Calculated properties

At the r2SCAN ΔSCF on r2SCAN+rVV10 geometries level, an N atom (in C2H6N; bonded to 2 C, and to Hf of the surface) of the adsorbed product of the step ZrCp(NMe2)3 → Zr(C5H5)(NMe2)2* + NMe2* on bare, unpassivated (-111) surface of the monoclinic polymorph of HfO2 (at a coverage of 0.76/nm²) (remark: its lab check passed, but had no case like this; the product may have lower forms) shows a core-level N 1s binding energy (from the vacuum level of the adsorbate-free surface, calibrated to one measured line) of 402.13 eV. At the HISS level, a •As≡Ga3 dangling bond with an added F, near the interface of HfO2 on GaAs(110) (depth 0.9 Å in GaAs from interface 1, upper GaAs(110)/HfO2 interface) (remark: one site in one model; one charge is only metastable; a lower structure may be missing; the passivant also bonds to other atoms; the passivant doesn't stay bonded at the defect; the defect moves or rebonds away from this site; the same calculation in HSE06 missed its lab check) shows a transition level above valence band of GaAs (0/-1) of -0.22 eV. According to HSE06-D3(BJ)//r2SCAN+rVV10, the reaction Cu(SMe2)2* + Cl* → Cu vacancy + CuCl(SMe2)2(g) at a top Cu atom (originally bonded to 3 Cl) on CuCl (110) (1.60 nm² supercell) (remark: not checked against measurements; the whole slab distorted, so it may not be the real surface) has a desorption energy of the etch product of 2.42 eV. According to r2SCAN meta-GGA, Ge on Si's site near the interface of nitrided SiO2 on the polar faces of 4H-SiC (nitrided SiO2/4H-SiC interface 1 (Si face, (0001)), 3.2 Å into the 4H-SiC) (remark: one site in one model; shallow levels aren't counted) has a stable charge across the gap of 4H-SiC of 0.00 e. At the r2SCAN+rVV10 level, vacant O site near the boundary between non-crystalline Hf0.5Zr0.5O2 and non-crystalline SiO2 (1.2 Å into the amorphous Hf0.5Zr0.5O2 from interface 1, total charge 0, reaction: the O vacancy + H2 → 2 H on its cations) (remark: one path at one site in one model; the H2 is bound to the site; not checked against measurements) shows a reverse barrier of 1.87 eV. According to optB86b-vdW on r2SCAN geometries, zinc diffusing by the vacancy mechanism in RuTi [Pm-3m] (substitutional on the Ru site, paired with V_Ru) (remark: not checked against measurements) has a solute-vacancy binding energy (positive if they attract) of 0.03 eV. At the r2SCAN meta-GGA level, Zr substituted at the Ta position in non-crystalline Ta4N (arithmetic mean over sites) (remark: not checked against measurements; a learned potential made the glass; only 2 sites gave a value; sites were chosen for an easy hop of the host's atom) shows a binding energy to a neighbouring Ta vacancy (positive if they attract) of 0.51 eV. According to r2SCAN meta-GGA, the recoil ejection of InF from the surface of bare a-InGaZnO4 modified by 2:1 F-for-O replacement (0.9/nm²) (kick along the outward normal to the group InF as a whole with ligands that it shared with its neighbours, which has 3 In-O and 1 F-Ga bonds to the surface and whose In lies 1.10 Å below the highest atom, 1.16 nm² cell at 0 K) (remark: a learned potential made the glass) has a mean length of its In-O bonds to the surface (before the kick) of 2.04 Å, a length of its F-Ga bond to the surface (before the kick) of 1.94 Å, a In-F bond length within the group (before the kick) of 2.12 Å, a total Bader charge of the group (before the kick) of 1.10 e, a Bader charge of the kicked In (before the kick) of 1.85 e and a mean Bader charge of the Ga bonded to it (before the kick) of 1.93 e. At the detailed balance with unit sticking on optB88-vdW//rev-vdW-DF2 level, HF on the mixed cobalt/silicon-terminated CoSi2 (110) surface (remark: the same calculation in rev-vdW-DF2 missed its lab check on binding energies) shows a log10 of the desorption rate constant in s⁻¹ (200 °C) of 11.6, a log10 of the desorption rate constant in s⁻¹ (300 °C) of 11.9 and a log10 of the desorption rate constant in s⁻¹ (400 °C) of 12.1. According to HSE06 hybrid DFT, the gallium–chlorine complex (GaAl–ClO) in sapphire (Al2O3) (ground-state configuration in each charge state) (remark: not checked against measurements) has a relaxation volume (charge +1, Fermi level at the valence band top) of 14.2 Å³, a relaxation volume (charge +1, Fermi level at the conduction band bottom) of 22.4 Å³, a slope of the formation energy with tensile biaxial strain in the (001) plane (charge +1, Fermi level at the valence band top) of -275 meV/%, a slope of the formation energy with tensile strain under uniaxial stress along [100] (charge +1, Fermi level at the valence band top, minimum over orientations) of -114 meV/% and a slope of the formation energy with tensile strain under uniaxial stress along [100] (charge +1, Fermi level at the valence band top, maximum over orientations) of -86 meV/%. At the r2SCAN meta-GGA level, substitutional cobalt on the lanthanum site (CoLa) in hexagonal La2O3 [P-3m1] (spin magnetic moments of 3 and 2 μB in charge states -1 and -2, respectively, metastable in charge state -2) (remark: it has rearranged away from the named sites; the carrier changes its orbital on the way; a real capture probably passes through an excited state; one vibration describes it poorly; the host also self-traps holes; from an extrapolated curve; such barriers missed their lab check, and real ones can be far lower) shows a Marcus capture barrier (hole capture at charge -2) of 0.56 eV. At the HSE06 hybrid DFT level, the selenium–selenium complex (SeSi–SeSi) in diamond cubic Si [Fd-3m] (charge +1, spin 1/2, about D3d symmetry, nucleus: Si with 3 Si at 2.32 to 2.35 Å and 1 Se at 2.40 Å, with the most spin, mean of 6 alike) (remark: probably depends on the cell's size; sensitive to the k-mesh; the isotropic part lacks core polarization) shows a principal ²⁹Si hyperfine value (smallest in size) of -8.75 MHz, a principal ²⁹Si hyperfine value (middle in size) of -8.80 MHz and a principal ²⁹Si hyperfine value (largest in size) of -25.1 MHz. At the RPBE level, Si on the Ta site at the (10-11) twin boundary in WC-type TaN (1 solute atom per 0.90 nm²) (remark: not checked against measurements) shows a Rice-Wang change in the work of separation per solute atom (negative if embrittling) (solute left where the cleavage finds it) of -2.16 eV. According to HSE06 hybrid DFT, substitutional antimony on the gallium site (SbGa) in GaAl3P4 [P-43m] (ordered phase of the alloy) has a transition level above valence band (+2/+1) of 1.18 eV, a transition level below conduction band (+2/+1) of 1.13 eV, a transition level above valence band (+1/0) of 1.59 eV and a transition level below conduction band (+1/0) of 0.72 eV. According to optB88-vdW//rev-vdW-DF2, the dissociation of Hf(CH3)2* into Hf(CH2)(CH3)* and H* on the Si-terminated HfSi(210) surface (lattice parameters b < c < a) (remark: this method puts whole depositions too far uphill) has a reaction energy (each species adsorbed separately) of 0.47 eV. According to r2SCAN+rVV10//rev-vdW-DF2, the reaction H2* → 2 H* on Al/Co-terminated CoAl(110) precovered with 3.3 N(CH3)2 per nm² (0.91 nm² cell) (remark: the same calculation in rev-vdW-DF2 missed its lab check on clean surfaces' barriers; the saddle is mainly another motion than the bond's breaking; the slab's lower magnetic state isn't used) has an activation barrier from the adsorbed reactant of 0.05 eV, a reverse activation barrier from the separately adsorbed products of 1.76 eV and an energy of the transition state relative to the gas-phase reactant of -0.03 eV. At the r2SCAN+rVV10 level, Cl on S's site beside Cl on S's site in the same plane in free-standing monolayer 2H-MoS2 (remark: such values missed their lab check) shows a transition level above valence band (0/-1) of 2.08 eV, a transition level below conduction band (0/-1) of -0.31 eV and a transition level relative to the vacuum level (0/-1) of -4.08 eV. At the HSE06 hybrid DFT level, an O atom (bonded to 3 Si at 1.75 to 1.86 Å; 4.3 Å from the defect's centre; 0.1 Å into the amorphous SiO2 from the Si/SiO2 interface at the channel's lower face) at an O vacancy (charge +2; 1.7 Å into the amorphous SiO2 from the SiO2/Hf0.5Zr0.5O2 interface nearest the channel's lower face) in a stack of film of Hf0.5Zr0.5O2 on SiO2-covered Si(001) (remark: one small model of the interface) shows an intrinsic-atomic-orbital (IAO) charge of O (ground state) of -0.84 e. At the TASK on r2SCAN+rVV10 geometries level, 2H-WSe2 (P63/mmc) substitutionally doped with technetium to 6.7×10²⁰ cm⁻³ (4.17% of the tungsten sites) (bulk layered host, neutral dopants in periodic supercell geometry, lattice held at undoped r2SCAN+rVV10 values, site sym. mm2, w/o SOC) (remark: not checked against measurements; another form is close in energy, and other methods may prefer it; the conduction band edge is ill-defined) shows a shift on doping of the fourth-lowest level into which the conduction band edge splits (minority spin) of 0.115 eV and a spectral weight of the fourth-lowest level into which the conduction band edge splits (minority spin) of 18 %. At the HSE06 hybrid DFT level, the vacancy–beryllium complex (VO–BeGa) in β-Ga2O3 (6 O around the Ga site (mean 2.00 Å) and 3 Ga around the O site (mean 1.87 Å), M = 1 μ_B for charge 0, 0 μ_B for charge -1, charge 0 in its metastable form) (remark: one charge is never the lowest (negative U); the host also self-traps holes; such energies were too low in their lab check) shows a vertical emission energy if radiative (hole capture at charge -1) of 1.11 eV and a vertical photoionization energy (hole release from charge 0) of 3.77 eV. According to RPBE//rev-vdW-DF2, the reaction AlH(Me-amd)* → AlH* + Me-amd* on Al/Cu-terminated θ-CuAl2(101) (Me-amd: N,N'-dimethylacetamidinate) (remark: this method puts whole depositions too far uphill) has a reaction energy (each species adsorbed separately) of 0.18 eV. At the rev-vdW-DF2 level, the reaction AlH2(N(CH3)3)* → AlH2* + N(CH3)3* on Al/Cu-terminated η2-CuAl(001) (axes b < c < a) (remark: this method missed its lab check) shows an activation barrier from the adsorbed reactant of 0.81 eV. According to r2SCAN+rVV10, the band of the rock of CH3 bonded to Al (5 modes per cell) at the reacting site after the step O-SiMe3* + Al2Me6 → O-Al2Me5* + SiMe4 (earlier: SiMe3(NMe2) binds at O-H and loses NMe2 as HNMe2) on OH-terminated α-cristobalite SiO2(101) with 4.9 single Si-OH groups per nm² (1.6 nm² surface cell) (remark: not checked against measurements; the product may have lower forms; less sure, as it couples to atoms that were held) has an infrared intensity (per cell, field normal to the surface) of 12 km/mol. According to r2SCAN meta-GGA, an O atom (bonded to 4 Zn; 3.37 Å from the defect) at interstitial H (charge -1; as H on metal; nearest metals Zn at 1.6 Å, Zn at 1.7 Å, In at 3.1 Å, In at 3.4 Å and Zn at 3.4 Å) in In-Ga-Zn oxide (amorphous, 5:1:6 metal atomic ratio) (remark: not checked against measurements; a learned potential made the glass; usually not the lowest form at this charge; includes a lasting rearrangement of the glass; without the cell's charged background, about 0.2 eV higher per unit of positive charge; with the core hole its sign may differ) has an initial-state O 1s binding-energy shift (relative to its element's mean in the defect-free film) of 0.53 eV and an initial-state O 1s binding-energy shift (relative to the same atom without the defect) of -0.04 eV. According to r2SCAN meta-GGA, zinc blende ZnO co-doped with 25% Li and 25% Ga on the cation sites (fully relaxed, single Zn24Li12Ga12O48 SQS) (remark: not checked against measurements) has a lattice constant a of 4.493 Å. According to r2SCAN meta-GGA, a copper interstitial defect (Cu_i) in RhSi [Pnma] (remark: not checked against measurements) has a solution energy (against bulk Cu) of 1.94 eV. According to r2SCAN+rVV10, a short-circuited Ru(0001)/HfO2(111)/Ru(0001) capacitor with a polar Pca2_1 film (6 cation planes thick, hcp Ru strained to fit the film, abrupt single-domain model, polarization counted from cubic fluorite, with 1/2 O removed and 1/2 F added for each outermost cation at its top interface, polarized away from the top interface, at the interface that the polarization points away from) (remark: not checked against measurements) has a distance from the film's outermost cations to the electrode's first plane of 2.95 Å, a buckling of the electrode's first plane of 0.17 Å, a Bader charge of the nearer half of the electrode of -0.44 e/nm², a mean Bader charge of the film's outermost F of -0.79 e, a mean Bader charge of the film's outermost O of -1.26 e and a greatest height of the film's F beyond its outermost cations of 0.97 Å. At the HSE06 on r2SCAN geometries level, Cu on Al's site at the Sb core of the 30° Shockley partial in AlSb [F-43m] (Burgers vector 1/6⟨112⟩, line along ⟨110⟩, glide plane (111), core structure: glide set, with its core atoms paired along the line, one defect per 17.5 Å of line) (remark: not checked against measurements) shows a most stable charge state (at the core, Fermi level at mid-gap) of -2 e, a most stable charge state (in the bulk, Fermi level at mid-gap) of -2 e, a transition level above the bulk valence band (+1/0, in the bulk) of 0.00 eV, a transition level above the bulk valence band (0/-1, in the bulk) of 0.20 eV and a transition level above the bulk valence band (-1/-2, in the bulk) of 0.56 eV. At the TASK level, an As dangling bond (backed by one As, one Ga and one In) with added Cl near the interface of Al2O3 on As-terminated In0.5Ga0.5As(001) (1.3 Å inside In0.5Ga0.5As from interface 2, where its bottom As-terminated (001) surface meets Al2O3) (remark: one site in one model; shallow levels aren't counted; a lower structure may be missing; the passivant also bonds to other atoms; the passivant doesn't stay bonded at the defect; the defect moves or rebonds away from this site; a nearby site is lower; a lower state of another sort isn't counted) shows a stable charge with the Fermi level at the VBM of In0.5Ga0.5As of 0.00 e and a stable charge with the Fermi level at the CBM of In0.5Ga0.5As of -2 e. According to DFT-LDA, planar-constrained hexagonal h-AlN with 16.7% of the cations replaced by Ga and 16.7% by La (fully relaxed, single Al32Ga8La8N48 SQS) (remark: not checked against measurements) has a lattice constant a of 3.443 Å and a lattice constant c of 4.439 Å. At the B2GP-PLYP-D3(BJ)//ωB97X-D3(BJ) level, the gas-phase dissociative ionization e⁻ + Te(NHMe)(NEtMe) → Te(NHMe) + NEtMe⁺ (rearranged) + 2 e⁻ (remark: not checked against measurements) shows a thermochemical threshold energy at 0 K of 6.96 eV. According to detailed balance with unit sticking on RPBE//rev-vdW-DF2, surface-bound CH3CH(CH3)NH2 on aluminum-terminated NiAl(100) (remark: the same calculation in rev-vdW-DF2 missed its lab check on binding energies) has a log10 of the desorption rate constant in s⁻¹ (200 °C) of 9.1, a log10 of the desorption rate constant in s⁻¹ (300 °C) of 10.4 and a log10 of the desorption rate constant in s⁻¹ (400 °C) of 11.3.